## Na$_3$Y$_3$NpS$_8$ (R$\bar{3}$m, No. 166)
r2SCAN shifted to the HSE06 gap results
n(E ⊥ c) at 589 nm: 2.28
real part of the refractive index for E ∥ c at 589 nm: 2.11

## Ba2Pd3AuGa4 (P-4m2)
DFT (r2SCAN) results
calculated energy gap: 0.0 eV

## RbAs2F7 (P1)
r2SCAN with spin–orbit coupling results
VB spin splitting: 0.00 meV
spin-orbit-induced spin splitting in the conduction band: 1 meV
conduction-band spin-splitting coefficient α: 0.08 eV Å

## Tc$_8$N (P$\bar{3}$m1, No. 164)
DFT (r2SCAN) results
volume-normalised absorption cross-section of a small spherical particle in water over 400–700 nm: 6.4 μm²/μm³
volume-normalised absorption cross-section of a small spherical particle in water over 700–1350 nm: 3.5 μm²/μm³

## Sr$_3$W$_2$O$_9$ (C2/c, No. 15)
DFT (r2SCAN) results
11 component of the elastic stiffness tensor in Voigt notation: 229 GPa
12 component of the elastic stiffness tensor in Voigt notation: 64.3 GPa
13 component of the elastic stiffness tensor in Voigt notation: 63.9 GPa
22 component of the elastic stiffness tensor in Voigt notation: 179 GPa
23 component of the elastic stiffness tensor in Voigt notation: 54.1 GPa
33 component of the elastic stiffness tensor in Voigt notation: 192 GPa

## Zr2Ir3Si (R-3m)
DFT (r2SCAN) results
per-atom electron population of the occupied Zr(4d) states: 3.0
centroid of the occupied Zr 4d PDOS (E$_F$ = 0): -2.87 eV
per-atom electron population of the occupied Ir(5d) states: 8.0
centroid of the occupied Ir 5d PDOS (E$_F$ = 0): -3.53 eV
per-atom electron population of the occupied Si(3p) states: 2.9
centroid of the occupied Si 3p PDOS (E$_F$ = 0): -4.82 eV

## RbZnIn$_2$Br$_5$ (I4/mcm, No. 140)
r2SCAN+rVV10 shifted to the HSE06 gap results
static index of refraction (electronic only): 2.17
ε$_∞$: 4.70
RI at 589 nm: 2.31
birefringence Δn at long wavelengths: 0.059
Δn at 589 nm: 0.099
photon energy at which the direct absorption coefficient reaches 1 μm⁻¹: 2.74 eV

## Ti$_4$C$_2$S (Cmcm, No. 63)
DFT (r2SCAN) results
E$_f$: -1.1 eV/atom